First-principles data

formula, space group, method, mean distance between the bromine site and the 3 closest atoms [Å]
Br2GeP2Zn2, C2, PBE, 2.734